Relaxed structures from a DFT study of an O vacancy near the interface of amorphous SiO2 on β-Ga2O3(-201)

They can include metastable forms and reference structures, such as a clean host or a free molecule. Learned potentials proposed many of the starting structures, and made any amorphous part.

A periodic cell (Ga60O155Si33), relaxed in HSE06:
248
Lattice="10.5862 0 0 0.3246 10.5813 0 0 0 27.0751" pbc="T T T"
Ga 7.928 0.658 0.292
Ga 3.975 6.769 0.339
O 5.666 7.245 0.942
O 7.92 9.495 0.879
O 9.636 1.043 1.039
O 1.409 3.15 1.023
O 3.396 5.186 0.994
O 2.078 0.409 1.137
O 0.313 5.999 1.13
O 8.612 6.852 1.102
Ga 6.255 8.902 1.249
O 6.859 1.696 1.342
Ga 10.319 2.696 1.323
O 2.853 8.015 1.325
O 10.711 8.947 1.274
O 4.098 2.45 1.413
O 9.009 3.93 1.487
O 6.229 4.57 1.456
O 5.018 10.157 1.511
Ga 7.334 3.287 2.216
Ga 4.462 4.172 2.193
Ga 1.277 7.462 2.207
Ga 5.243 1.263 2.277
Ga 2.45 2.182 2.274
Ga 6.466 6.193 2.339
Ga 8.84 8.484 2.266
Ga 3.362 9.667 2.35
Ga 10.57 0.015 2.413
Ga 9.534 5.481 2.52
O 7.051 8.075 2.99
O 0.545 1.711 3.103
O 10.016 7.274 3.321
O 1.587 9.419 3.321
O 3.328 0.813 3.411
O 5.723 2.92 3.414
O 7.864 5.392 3.447
O 4.988 5.736 3.42
O 9.362 10 3.352
O 2.952 3.623 3.463
O 6.223 0.169 3.614
O 8.436 2.314 3.6
O 10.643 4.399 3.627
O 2.138 6.486 3.567
O 4.35 8.596 3.632
Ga 7.89 0.653 4.149
Ga 1.777 4.779 4.175
Ga 3.844 6.918 4.157
Ga 6.009 9.111 4.207
Ga 10.084 2.758 4.254
Ga 3.331 1.001 5.246
Ga 5.524 3.113 5.216
Ga 9.901 7.337 5.219
Ga 1.495 9.461 5.212
Ga 7.705 5.254 5.29
O 5.016 1.444 5.84
O 7.221 3.572 5.831
O 9.419 5.665 5.825
O 0.993 7.789 5.775
O 3.161 9.899 5.825
O 10.583 0.083 5.986
O 7.818 0.747 6.026
O 1.611 4.935 6.041
O 6.527 6.436 6.023
O 3.746 7.042 6.02
O 8.697 8.51 5.972
O 5.942 9.189 6.039
O 2.172 2.171 6.07
O 10.018 2.85 6.079
O 4.383 4.269 6.073
Ga 4.982 5.821 7.045
Ga 2.025 6.694 7.035
Ga 9.329 10.061 6.989
Ga 6.019 0.395 7.093
Ga 0.636 1.586 7.088
Ga 8.215 2.494 7.08
Ga 2.831 3.697 7.083
Ga 10.444 4.588 7.095
Ga 7.145 7.952 7.055
Ga 4.17 8.839 7.078
O 5.365 7.575 8.045
O 7.551 9.701 8.04
O 9.431 1.256 8.07
O 6.695 1.908 8.143
O 1.034 3.352 8.14
O 8.876 3.999 8.131
O 3.206 5.445 8.081
O 0.475 6.129 8.072
O 2.618 8.233 8.053
O 4.795 10.384 8.089
O 10.36 8.985 8.211
O 1.642 0.514 8.314
O 6.03 4.757 8.3
O 8.191 6.847 8.264
O 3.853 2.645 8.359
Ga 9.879 7.316 8.797
Ga 1.46 9.412 8.836
Ga 3.323 0.973 8.947
Ga 5.529 3.104 8.946
Ga 7.705 5.189 8.89
Ga 9.315 1.341 9.918
Ga 3.086 5.536 9.939
Ga 5.228 7.681 9.913
Ga 7.394 9.821 9.918
Ga 0.916 3.436 10.023
O 4.775 5.984 10.443
O 6.952 8.092 10.367
O 9.119 10.247 10.371
O 0.38 1.779 10.559
O 2.598 3.891 10.587
O 9.793 7.317 10.654
O 4.158 8.918 10.669
O 1.284 9.42 10.67
O 5.961 0.361 10.815
O 3.12 1.152 10.764
O 5.588 3.254 10.809
O 7.624 5.211 10.767
O 2.002 6.774 10.757
O 10.321 4.583 10.914
O 8.289 2.288 11.254
Ga 7.934 7.046 11.59
Ga 10.192 9.175 11.583
Ga 0.459 6.189 11.668
Ga 2.675 8.369 11.729
Ga 5.692 4.944 11.777
Ga 1.464 0.701 11.879
Ga 4.646 10.449 11.938
Ga 6.401 1.845 11.961
Ga 3.519 2.801 11.987
Ga 8.736 4.142 11.976
O 8.61 8.655 12.421
O 10.355 0.167 12.617
O 6.334 6.479 12.614
O 2.915 10.007 12.659
O 4.737 1.589 12.755
O 4.167 4.424 12.818
O 0.677 7.861 12.821
Ga 9.103 1.412 12.917
O 1.907 2.306 12.895
O 8.947 5.961 12.918
O 1.392 5.153 12.983
O 3.631 7.294 13.018
O 6.986 3.671 13.177
O 5.675 9.369 13.177
O 7.467 0.742 13.337
O 9.676 3.103 13.326
Ga 7.454 9.513 13.514
Ga 3.058 5.689 13.564
Ga 0.831 3.537 13.713
Ga 5.365 7.635 13.732
Si 8.412 6.574 14.402
O 7.386 7.846 14.501
Si 0.561 7.864 14.456
Si 7.018 3.855 14.832
O 1.66 6.814 15.03
O 9.775 7.219 15.026
O 0.886 9.347 14.972
O 7.83 5.243 15.149
O 0.797 4.155 15.432
O 4.879 7.24 15.439
O 5.538 3.996 15.505
O 9.316 0.409 15.642
O 7.68 2.543 15.554
O 3.175 5.165 15.702
Si 1.533 5.466 15.955
Si 0.54 10.434 16.111
O 1.238 1.111 16.272
Si 8.175 1.282 16.438
O 3.325 2.783 16.409
Si 4.234 4.111 16.432
Si 4.945 8.01 16.812
O 3.973 9.329 16.891
O 6.96 0.355 16.989
O 6.47 8.483 17.17
Si 2.212 1.981 17.26
O 0.94 5.915 17.358
O 0.566 9.584 17.475
O 9.023 1.752 17.719
O 4.571 4.567 17.961
O 4.399 7.119 18.072
Si 6.829 9.775 18.064
O 3.119 1.046 18.186
O 1.39 2.945 18.272
O 8.274 4.138 18.327
Si 3.881 10.101 18.32
Si 0.267 6.253 18.79
O 9.239 6.439 18.846
Si 8.621 2.696 18.943
Si 4.992 5.867 18.884
O 6.596 6.048 18.928
O 5.429 10.11 18.866
Si 1.06 9.199 18.965
O 8.041 9.468 19.105
O 2.639 9.48 19.179
Si 8.035 5.438 19.258
O 0.895 7.633 19.281
O 7.261 2.152 19.635
Si 0.797 3.418 19.709
O 0.67 5.027 19.744
O 9.913 2.759 19.91
O 10.59 10.012 19.898
O 4.452 5.853 20.413
Si 9.054 9.701 20.36
O 8.076 4.956 20.805
O 1.718 3.036 20.951
Si 7.057 1.513 21.117
O 8.152 0.347 21.216
O 5.557 0.932 21.268
O 9.168 8.465 21.406
O 3.381 10.262 21.755
Si 4.577 5.527 22.02
Si 4.245 0.749 22.203
O 7.5 2.66 22.162
Si 7.46 4.279 22.154
O 5.885 4.606 22.22
Si 2.482 3.311 22.347
O 3.645 2.217 22.399
O 3.202 4.755 22.409
O 0.94 8.736 22.62
Si 9.884 8.559 22.871
Si 2.233 9.732 22.852
O 4.817 6.774 23.034
O 1.256 0.533 23.324
O 8.349 4.816 23.384
O 4.788 0.283 23.644
O 1.446 3.1 23.589
O 9.313 9.891 23.613
O 9.394 7.236 23.683
O 3.167 9.102 24.006
Si 0.916 1.749 24.308
Si 8.455 6.085 24.384
O 9.902 1.681 24.522
Si 5.386 7.045 24.566
O 6.93 6.535 24.655
Si 4.495 9.788 24.659
Si 8.972 0.374 24.831
O 5.584 8.64 24.875
O 7.635 0.862 25.565
O 4.33 6.513 25.639
O 1.645 1.485 25.744
O 9.104 5.605 25.821
O 4.087 10.531 26.041
O 9.944 10.095 26.055
O 10.536 7.577 26.214
O 1.795 9.457 26.268
Si 2.272 0.25 26.592
Ga 2.094 4.452 26.712
Si 0.331 9.037 26.702
Si 9.751 6.441 27.053

A periodic cell (Ga60O155Si33), relaxed in HSE06:
248
Lattice="10.5862 0 0 0.3246 10.5813 0 0 0 27.0751" pbc="T T T"
Ga 7.868 0.61 0.316
Ga 3.939 6.837 0.309
O 9.656 0.929 0.907
O 3.358 5.168 0.858
O 5.594 7.287 0.919
O 7.862 9.472 0.926
O 1.341 3.092 0.972
O 2.111 0.463 1.145
O 0.284 6.079 1.134
O 10.725 8.867 1.183
Ga 10.238 2.594 1.347
O 2.8 8.046 1.274
Ga 6.202 8.907 1.336
O 6.849 1.698 1.36
O 4.046 2.463 1.417
O 8.977 3.858 1.41
O 6.166 4.519 1.381
O 8.278 6.736 1.479
O 4.983 10.19 1.557
Ga 4.458 4.179 2.202
Ga 6.563 6.17 2.173
Ga 1.204 7.534 2.244
Ga 5.233 1.292 2.275
Ga 2.419 2.16 2.311
Ga 7.308 3.326 2.255
Ga 8.711 8.383 2.31
Ga 3.324 9.686 2.346
Ga 10.81 10.527 2.35
Ga 9.402 5.499 2.356
O 0.457 1.716 3.013
O 6.919 8.15 3.092
O 4.967 5.771 3.274
O 10.02 7.286 3.338
O 1.525 9.421 3.287
O 9.304 9.965 3.316
O 5.655 2.936 3.418
O 2.863 3.683 3.384
O 3.246 0.825 3.452
O 10.576 4.423 3.535
O 7.785 5.12 3.451
O 2.13 6.505 3.524
O 8.409 2.269 3.578
O 6.15 0.235 3.667
O 4.245 8.635 3.659
Ga 7.859 0.62 4.147
Ga 1.686 4.825 4.134
Ga 3.848 6.904 4.114
Ga 10.026 2.804 4.22
Ga 5.901 9.177 4.238
Ga 5.492 3.078 5.228
Ga 9.863 7.317 5.207
Ga 1.451 9.453 5.192
Ga 3.288 0.984 5.28
Ga 7.664 5.199 5.272
O 9.371 5.65 5.818
O 0.958 7.783 5.761
O 3.104 9.887 5.844
O 4.968 1.428 5.875
O 7.174 3.527 5.859
O 10.541 0.076 5.966
O 7.781 0.724 6.029
O 9.982 2.85 6.049
O 4.342 4.257 6.041
O 1.562 4.937 6.005
O 6.499 6.403 6.01
O 3.723 7.022 5.987
O 8.661 8.49 5.975
O 2.124 2.173 6.054
O 5.886 9.188 6.066
Ga 4.951 5.803 7.019
Ga 1.992 6.685 6.997
Ga 7.107 7.928 7.037
Ga 9.288 10.046 6.976
Ga 5.982 0.373 7.117
Ga 0.589 1.585 7.066
Ga 8.175 2.472 7.087
Ga 2.789 3.693 7.054
Ga 10.398 4.582 7.08
Ga 4.134 8.822 7.079
O 3.168 5.434 8.044
O 5.328 7.552 8.034
O 2.583 8.209 8.046
O 7.516 9.683 8.046
O 9.401 1.255 8.063
O 0.995 3.351 8.116
O 8.836 3.984 8.125
O 0.442 6.124 8.053
O 4.749 10.37 8.1
O 6.662 1.883 8.17
O 10.324 8.98 8.191
O 1.6 0.514 8.298
O 3.813 2.643 8.341
O 5.985 4.741 8.298
O 8.147 6.83 8.259
Ga 9.836 7.31 8.762
Ga 1.424 9.407 8.802
Ga 3.28 0.972 8.935
Ga 5.487 3.089 8.947
Ga 7.664 5.171 8.887
Ga 9.283 1.343 9.916
Ga 3.054 5.527 9.891
Ga 5.191 7.679 9.899
Ga 7.371 9.812 9.924
Ga 0.874 3.438 9.997
O 4.732 5.983 10.437
O 6.913 8.083 10.362
O 9.098 10.247 10.362
O 0.352 1.78 10.548
O 2.557 3.894 10.56
O 9.753 7.33 10.62
O 4.132 8.939 10.634
O 1.251 9.408 10.639
O 3.102 1.167 10.749
O 5.948 0.353 10.836
O 5.53 3.242 10.818
O 10.237 4.577 10.833
O 7.565 5.197 10.769
O 1.989 6.736 10.783
O 8.259 2.282 11.27
Ga 0.361 6.189 11.6
Ga 7.884 7.047 11.592
Ga 10.169 9.18 11.579
Ga 2.633 8.413 11.676
Ga 5.671 4.942 11.765
Ga 1.446 0.727 11.869
Ga 3.513 2.79 11.947
Ga 4.638 10.443 11.942
Ga 6.386 1.837 11.987
Ga 8.708 4.131 11.972
O 8.585 8.654 12.397
O 10.344 0.166 12.612
O 6.299 6.475 12.617
O 2.894 10.028 12.633
O 4.716 1.586 12.761
O 4.099 4.447 12.79
O 0.689 7.859 12.798
Ga 9.091 1.407 12.938
O 1.9 2.312 12.868
O 1.256 5.129 12.889
O 8.935 5.961 12.881
O 3.615 7.358 12.953
O 6.955 3.668 13.195
Ga 2.914 5.759 13.222
O 5.667 9.353 13.186
O 9.67 3.102 13.329
O 7.462 0.724 13.359
Ga 7.448 9.492 13.531
Ga 0.833 3.519 13.72
Ga 5.333 7.621 13.737
Si 8.457 6.562 14.398
Si 0.639 7.807 14.438
O 7.432 7.829 14.505
Si 7.019 3.86 14.858
O 1.763 6.706 14.927
O 9.846 7.169 14.994
O 0.948 9.284 14.994
O 7.885 5.225 15.136
O 1.004 4.113 15.417
O 4.892 7.226 15.439
O 7.699 2.533 15.549
O 5.571 4.057 15.576
O 9.404 0.429 15.654
Si 1.637 5.453 16.014
Si 0.63 10.425 16.098
O 1.338 1.103 16.225
O 3.223 5.239 16.231
Si 8.227 1.281 16.434
O 3.468 2.75 16.449
Si 4.322 4.112 16.607
Si 4.985 7.949 16.836
O 4.009 9.263 16.94
O 7.027 0.317 16.956
Si 2.304 1.961 17.24
O 0.778 5.993 17.249
O 6.51 8.447 17.167
O 0.682 9.616 17.483
O 9.031 1.786 17.727
Si 6.892 9.745 18.04
O 4.806 4.451 18.136
O 4.485 7.035 18.096
O 3.163 1.005 18.189
O 1.471 2.922 18.253
Si 3.95 10.073 18.347
O 8.343 4.2 18.358
Si 0.302 6.283 18.759
O 9.293 6.499 18.944
O 5.51 10.104 18.864
Si 8.669 2.743 18.954
Si 5.096 5.834 18.971
Si 1.151 9.205 18.974
O 6.681 6.118 19.062
O 8.122 9.447 19.061
O 2.726 9.466 19.24
Si 8.112 5.473 19.332
O 0.99 7.633 19.253
O 7.312 2.231 19.678
Si 0.876 3.43 19.676
O 0.771 5.038 19.656
O 9.989 2.782 19.89
O 10.662 10.016 19.887
Si 9.12 9.704 20.318
O 4.516 5.85 20.487
O 1.784 3.087 20.949
O 8.174 4.942 20.861
Si 7.132 1.542 21.141
O 8.199 0.352 21.153
O 5.625 0.981 21.33
O 9.239 8.477 21.376
O 3.473 10.258 21.787
Si 4.664 5.498 22.078
O 7.625 2.65 22.216
Si 7.548 4.27 22.201
Si 4.311 0.765 22.254
O 5.96 4.55 22.252
Si 2.516 3.324 22.366
O 3.661 2.213 22.454
O 3.274 4.75 22.486
O 1.018 8.772 22.606
Si 9.956 8.622 22.831
Si 2.322 9.735 22.877
O 4.96 6.736 23.085
O 1.394 0.552 23.38
O 8.421 4.865 23.418
O 9.408 9.999 23.5
O 1.436 3.126 23.591
O 4.835 0.285 23.701
O 9.45 7.329 23.684
O 3.234 9.068 24.032
Si 1.05 1.749 24.375
Si 8.564 6.149 24.398
Si 5.485 7.024 24.626
Si 4.554 9.761 24.695
O 10.099 1.508 24.809
O 7.041 6.529 24.784
Si 9.058 0.235 24.896
O 5.656 8.623 24.907
O 7.73 0.809 25.584
O 4.356 6.493 25.633
O 1.966 1.709 25.735
O 9.427 5.69 25.724
O 9.762 9.602 25.932
O 0.732 7.454 26.075
O 4.142 10.466 26.098
O 1.672 9.809 26.159
Si 0.2 6.006 26.537
Si 2.364 0.383 26.606
Si 0.435 8.938 26.628
Ga 1.92 4.496 27.055

A periodic cell (Ga120O311Si66, charge +2), relaxed in HSE06:
497
Lattice="10.9108 10.5813 0 -10.2616 10.5813 0 0 0 27.0751" pbc="T T T"
Ga -6.576 6.87 0.26
Ga 4.078 6.864 0.314
Ga -2.353 11.108 0.308
Ga 8.289 11.253 0.338
Ga -0.336 2.95 0.644
Ga 1.727 4.796 0.686
O 1.662 13.525 0.793
O -0.855 1.192 0.892
O 3.473 5.206 0.855
O -4.881 7.185 0.931
O 5.782 7.237 0.949
O -2.617 9.354 0.892
O 8.004 9.486 0.893
O -0.59 11.461 0.928
O 3.877 15.779 0.869
O 0.742 16.222 0.964
O -1.652 6.568 1.08
O 2.465 10.888 1.149
O -1.41 17.351 1.089
O 1.398 3.079 1.155
O -8.196 11.005 1.215
Ga 2.253 15.17 1.2
O -7.709 8.021 1.345
Ga -4.294 8.835 1.306
O 0.159 8.821 1.285
Ga 6.347 8.901 1.322
O -3.397 12.195 1.339
Ga -0.027 13.129 1.282
O 0.507 19.58 1.285
O 3.011 8.02 1.409
O 7.256 12.284 1.421
O 4.446 12.994 1.45
O -4.256 4.509 1.458
O -5.523 10.121 1.488
O -6.183 13.002 1.48
O -1.263 14.427 1.474
O -4.019 15.114 1.465
O -1.516 3.905 1.604
O 5.117 10.167 1.577
O 0.794 5.985 1.698
Ga 4.946 14.691 2.15
Ga 2.776 12.567 2.184
Ga -2.934 13.79 2.206
Ga -5.76 14.705 2.221
Ga 0.07 0.194 2.316
Ga -3.125 3.281 2.328
Ga -1.643 8.376 2.251
Ga -5.012 11.8 2.321
Ga 5.659 11.838 2.339
Ga -1.3 19.106 2.258
Ga -4.06 6.132 2.358
Ga 1.447 7.547 2.422
Ga 3.495 9.628 2.418
Ga -7.126 9.672 2.386
Ga 0.337 10.494 2.361
Ga -7.818 12.722 2.426
Ga -3.77 16.742 2.359
Ga -0.76 16.034 2.474
Ga 1.678 18.35 2.475
Ga -0.919 5.476 2.576
O -3.477 7.976 2.974
O 7.177 8.07 2.994
O 0.87 12.262 2.989
O 2.938 14.423 2.963
O 0.759 1.579 3.348
O 1.644 9.366 3.345
O -1.175 9.957 3.325
O 9.486 10.067 3.285
O -0.126 17.856 3.284
O 2.957 3.716 3.418
O 5.019 5.714 3.404
O -0.603 7.272 3.433
O -8.907 9.423 3.361
O -4.504 13.467 3.433
O -2.368 15.994 3.447
O 5.315 16.236 3.37
O -2.685 5.306 3.468
O -6.798 11.363 3.459
O 3.664 11.393 3.451
O 6.018 13.493 3.456
O 2.525 17.045 3.523
O -6.144 8.527 3.614
O -3.973 10.663 3.602
O -1.785 12.821 3.558
O 0.362 14.967 3.572
O -2.076 2.293 3.669
O 4.502 8.579 3.686
O 6.656 10.737 3.656
O 0.112 4.408 3.767
O 2.282 6.57 3.797
Ga -0.39 2.725 4.244
Ga -4.494 9.036 4.242
Ga -2.317 11.165 4.163
Ga 8.329 11.21 4.204
Ga -0.16 13.302 4.226
Ga 2.03 15.411 4.233
Ga 4.239 17.445 4.176
Ga 1.821 4.849 4.262
Ga 4 6.916 4.286
Ga 6.158 9.096 4.269
Ga -0.322 17.924 5.239
Ga -2.839 5.225 5.316
Ga -0.688 7.329 5.301
Ga 1.517 9.419 5.271
Ga -9.056 9.482 5.271
Ga 3.698 11.524 5.31
Ga -6.864 11.557 5.311
Ga -4.684 13.686 5.251
Ga 5.902 13.651 5.286
Ga -2.515 15.84 5.308
O 1.38 18.346 5.732
O 3.202 9.841 5.837
O -7.366 9.866 5.826
O -2.972 14.141 5.804
O -0.782 16.233 5.787
O -3.326 3.543 5.858
O -1.153 5.656 5.899
O 0.997 7.771 5.854
O -5.171 12.008 5.851
O 5.387 11.976 5.856
O 0.028 0.069 6.03
O -4.041 6.42 6.008
O 6.559 6.435 6.024
O -1.892 8.523 5.999
O 8.73 8.514 5.95
O 0.351 10.658 5.977
O -2.398 11.319 6.029
O 2.533 12.754 6.028
O -0.192 13.421 6.045
O 4.705 14.826 6.033
O 1.964 15.497 6.041
O 4.1 17.583 6.017
O -0.52 2.828 6.1
O 1.665 4.931 6.117
O 3.827 7.044 6.119
O -4.614 9.163 6.059
O 6.006 9.175 6.086
O 8.196 11.302 6.063
O -8.024 12.743 6.094
O -5.832 14.849 6.085
Ga -1.233 10.056 7.026
Ga 9.368 10.054 7.049
Ga 0.676 1.592 7.117
Ga -2.311 2.472 7.105
Ga 2.879 3.687 7.13
Ga -0.109 4.563 7.134
Ga -5.575 5.795 7.054
Ga 5.028 5.805 7.115
Ga 2.055 6.674 7.108
Ga -3.421 7.933 7.088
Ga 7.187 7.937 7.099
Ga -6.37 8.833 7.11
Ga 4.212 8.805 7.139
Ga 6.395 10.946 7.136
Ga -4.198 10.968 7.131
Ga 0.995 12.157 7.087
Ga -2.008 13.061 7.082
Ga 3.191 14.25 7.116
Ga 0.208 15.155 7.109
Ga 2.392 17.275 7.06
O -7.936 8.23 8.047
O -1.114 1.235 8.105
O 3.258 5.426 8.13
O 0.502 6.106 8.123
O -5.196 7.553 8.055
O 5.431 7.558 8.095
O 2.649 8.222 8.096
O -3.01 9.7 8.062
O 7.608 9.675 8.072
O -5.759 10.383 8.096
O 4.829 10.365 8.106
O -0.79 11.834 8.07
O -3.518 12.489 8.148
O 1.399 13.918 8.128
O -1.345 14.572 8.114
O 3.559 16.002 8.08
O 0.834 16.7 8.053
O 1.078 3.331 8.171
O -1.678 3.973 8.163
O -0.196 8.97 8.221
O 7.058 12.469 8.151
O -2.006 17.398 8.25
O 0.154 19.528 8.207
O -4.524 4.726 8.279
O -2.37 6.83 8.274
O -8.571 11.077 8.317
O 2.013 11.076 8.29
O 4.223 13.192 8.348
O -4.168 15.311 8.305
O -6.353 13.207 8.377
Ga -0.684 7.303 8.825
Ga -0.335 17.878 8.831
Ga -2.855 5.169 8.905
Ga -9.088 9.406 8.861
Ga 1.483 9.408 8.861
Ga -2.506 15.757 8.917
Ga -6.903 11.545 8.982
Ga 3.681 11.531 8.973
Ga -4.685 13.671 8.981
Ga 5.893 13.661 8.964
Ga -5.334 7.667 9.937
Ga -3.168 9.814 9.948
Ga -0.92 11.914 9.935
Ga -1.238 1.332 9.957
Ga 3.123 5.522 9.995
Ga 5.269 7.66 9.97
Ga 7.436 9.803 9.961
Ga 1.274 14.002 10.033
Ga 3.441 16.104 9.957
Ga 0.945 3.427 10.058
O -5.773 5.959 10.43
O -3.608 8.081 10.367
O 7.002 8.068 10.374
O -1.436 10.234 10.366
O 9.166 10.224 10.375
O 4.823 5.955 10.466
O 0.745 12.34 10.539
O 0.42 1.764 10.577
O 2.63 3.871 10.613
O 2.96 14.449 10.573
O -0.774 7.31 10.673
O -6.416 8.914 10.656
O 4.187 8.906 10.687
O 1.308 9.418 10.686
O 2.342 17.346 10.736
O -0.439 17.882 10.672
O 1.633 19.986 10.684
O -2.939 5.2 10.774
O 2.026 6.768 10.772
O -4.289 10.949 10.807
O 6.312 10.933 10.82
O -7.119 11.726 10.789
O 3.467 11.721 10.776
O -4.63 13.829 10.828
O 5.945 13.82 10.812
O -2.591 15.786 10.777
O -0.239 4.575 10.935
O 0.094 15.153 10.91
O -1.943 12.864 11.26
O 8.64 12.858 11.273
Ga -2.63 7.041 11.603
Ga -0.375 9.168 11.601
Ga -2.294 17.617 11.618
Ga -0.041 19.749 11.613
Ga 0.484 6.182 11.692
Ga -7.893 8.362 11.732
Ga 2.698 8.36 11.749
Ga 0.819 16.759 11.684
Ga -4.536 15.502 11.828
Ga 6.047 15.507 11.791
Ga -5.928 10.452 11.947
Ga -8.777 11.284 11.917
Ga 1.809 11.275 11.896
Ga -1.829 4.135 11.992
Ga 4.668 10.441 11.959
Ga -3.84 12.417 11.971
Ga 6.752 12.415 11.972
Ga -6.73 13.382 12.034
Ga 3.863 13.376 12.007
Ga -1.493 14.715 11.983
O -1.966 8.66 12.425
O 8.631 8.654 12.435
O -4.238 6.48 12.604
O 6.36 6.48 12.623
O 10.697 10.749 12.631
O 0.108 10.753 12.614
O -7.65 9.996 12.67
O 2.936 10.001 12.673
O 4.182 4.422 12.842
O 0.685 7.858 12.826
O -5.503 12.167 12.771
O 5.084 12.164 12.762
O 4.511 14.999 12.812
O 1.019 18.442 12.828
O 1.92 2.304 12.93
O -1.63 5.954 12.931
Ga -1.143 11.988 12.947
O 2.243 12.889 12.898
O -1.29 16.532 12.937
O 1.419 5.151 13.005
O -6.938 7.271 12.983
O 3.653 7.281 13.022
Ga 9.447 11.988 12.961
O 1.749 15.729 12.99
O -4.893 9.367 13.159
O 5.699 9.363 13.183
O -3.278 14.272 13.169
O 7.315 14.256 13.171
O -0.896 3.102 13.346
O -2.786 11.32 13.333
O 7.805 11.316 13.346
O -0.569 13.682 13.333
Ga -3.12 9.509 13.53
Ga 7.475 9.506 13.539
Ga 3.08 5.689 13.613
Ga 3.414 16.262 13.595
Ga 0.842 3.542 13.744
Ga -5.213 7.637 13.711
Ga 5.385 7.632 13.742
Ga 1.171 14.12 13.73
Si -2.175 6.57 14.413
Si -1.837 17.152 14.42
O -3.203 7.842 14.502
O 7.399 7.845 14.516
Si 0.557 7.875 14.462
Si 0.893 18.461 14.466
Si -3.58 3.853 14.83
Si -3.262 14.449 14.83
O 0.869 9.369 14.947
O 1.66 6.838 15.044
O -0.814 7.222 15.032
O 1.995 17.42 15.04
O -0.475 17.803 15.037
O 1.205 19.951 14.968
O -2.775 5.243 15.152
O -2.445 15.829 15.156
O 4.876 7.234 15.438
O -5.76 7.261 15.398
O 1.092 14.763 15.436
O 0.774 4.179 15.453
O -2.6 13.129 15.52
O 7.996 13.12 15.534
O -4.747 14.571 15.495
O 5.843 14.557 15.489
O -0.973 11.002 15.606
O 9.623 10.99 15.639
O 3.487 15.733 15.636
O 3.161 5.169 15.68
Si 1.85 16.065 15.948
Si 1.519 5.488 15.964
Si -10.064 10.44 16.121
Si 0.51 10.447 16.09
O -9.064 11.713 16.309
O 1.517 11.714 16.271
Si 4.213 4.111 16.427
Si -2.128 11.86 16.399
Si 8.472 11.858 16.427
O -6.986 13.385 16.433
O 3.593 13.371 16.399
Si 4.529 14.677 16.4
Si -5.708 8.038 16.769
Si 4.92 8.019 16.805
O 3.95 9.339 16.869
O -6.654 9.376 16.859
O -3.356 10.931 16.911
O 7.246 10.937 16.959
O -4.178 8.485 17.13
O 6.443 8.489 17.174
Si -8.093 12.586 17.301
Si 2.491 12.571 17.271
O 0.943 5.942 17.37
O 0.527 9.581 17.439
O 1.3 16.505 17.37
O 0.87 20.146 17.468
O -1.613 1.748 17.721
O -1.311 12.325 17.699
O 4.556 4.579 17.945
O 4.831 15.16 17.921
O -6.292 7.141 18.003
Si -3.798 9.781 18.005
O 4.351 7.133 18.057
Si 6.795 9.791 18.053
O -2.437 4.136 18.233
O -7.178 11.649 18.217
O 3.408 11.631 18.179
O 1.349 2.959 18.326
Si -6.733 10.12 18.306
Si 3.847 10.104 18.303
O 1.674 13.515 18.305
O -2.059 14.74 18.256
O -1.42 6.427 18.748
Si -5.689 5.898 18.82
O -4.086 6.098 18.841
Si 0.2 6.28 18.769
O -5.179 10.123 18.837
Si 0.579 16.838 18.782
O -1.038 17.022 18.785
Si -2.061 2.723 18.906
Si 4.966 5.885 18.858
Si 1.014 9.224 18.938
O 5.394 10.123 18.854
Si -1.727 13.302 18.892
O -3.696 16.677 18.886
O -2.559 9.486 19.013
Si 1.37 19.778 18.962
Si -2.654 5.457 19.143
O 2.599 9.473 19.15
O 8.012 9.514 19.099
O -7.961 9.475 19.169
Si -2.262 16.044 19.191
O 0.788 7.671 19.28
O 1.187 18.219 19.3
O 7.493 12.747 19.601
O -3.093 12.78 19.591
Si 0.701 3.463 19.731
O 0.594 5.072 19.746
Si 1.033 13.999 19.72
O 0.952 15.611 19.744
O -0.027 10.089 19.844
O -0.783 2.829 19.888
O -0.452 13.371 19.873
O 0.321 20.615 19.884
Si -1.566 9.748 20.273
Si 9.039 9.76 20.336
O 4.647 16.462 20.335
O 4.43 5.848 20.388
O -2.65 4.967 20.684
O -2.231 15.562 20.741
O 1.556 3.096 21.03
O 1.851 13.596 21.026
O -2.194 10.942 21.138
Si -3.26 12.131 21.073
Si 7.337 12.116 21.092
O 8.502 11.015 21.182
O -1.427 8.502 21.302
O 5.889 11.436 21.305
O -4.771 11.584 21.256
O -1.134 19.109 21.397
O 3.405 10.229 21.726
O -7.265 10.343 21.761
Si 4.74 16.17 21.945
Si -3.267 4.344 22.049
Si 4.554 5.519 21.986
O -2.762 13.262 22.117
O 7.679 13.309 22.12
Si -2.823 14.878 22.09
Si 4.537 11.348 22.186
Si -6.075 11.418 22.193
O 3.939 12.827 22.237
O -4.406 15.169 22.192
O 6.087 15.315 22.18
Si 2.734 13.874 22.342
Si 2.398 3.382 22.373
O 3.151 4.811 22.404
O -6.698 12.874 22.38
O 3.404 15.343 22.361
O 0.955 8.718 22.528
O 1.228 19.41 22.62
Si -0.694 8.603 22.75
Si 2.24 9.709 22.796
Si -0.411 19.218 22.848
O -6.066 6.885 22.928
Si -8.405 9.831 22.859
O 4.829 6.758 22.998
O -2.326 4.912 23.221
O 1.573 11.097 23.246
O -1.91 15.449 23.297
O -9.051 11.211 23.366
O -1.218 9.955 23.489
O -1.23 7.315 23.581
O 9.277 9.975 23.582
O -5.533 10.986 23.649
O 1.426 3.188 23.685
O 4.955 11.003 23.711
O 1.827 13.62 23.69
O -0.874 17.897 23.69
O 3.145 9.095 23.99
O -7.488 9.234 24.043
Si -2.325 6.237 24.139
O -3.852 6.702 24.235
Si -1.794 16.694 24.315
Si 0.892 1.824 24.373
Si -5.385 7.172 24.404
Si 1.328 12.224 24.352
Si 5.428 7.08 24.492
O 5.676 8.684 24.631
Si 4.498 9.764 24.614
O -0.699 1.704 24.667
Si -6.151 9.924 24.671
O -3.314 17.1 24.667
O -0.234 12.1 24.753
O -5.117 8.727 24.854
Si -1.208 10.785 24.868
Si 9.292 10.939 24.869
O -1.928 5.834 25.641
O -6.342 6.595 25.563
O 4.364 6.662 25.618
O -2.55 11.284 25.591
O 7.967 11.424 25.628
O 2.167 11.883 25.705
O -1.071 16.182 25.719
O 1.599 1.591 25.838
O -0.683 9.657 25.938
O 9.919 9.945 26.012
O 4.159 10.253 26.128
O -6.512 10.676 26.068
O 0.221 7.195 26.326
O 1.8 9.301 26.325
O -8.761 9.547 26.304
O 0.522 18.066 26.285
Si 2.66 10.638 26.599
Si -7.993 10.93 26.65
O 0.079 4.638 26.715
Si 0.36 8.744 26.699
Si 0.721 19.59 26.704
Si -0.844 6.045 26.785
Si -0.369 16.912 26.964
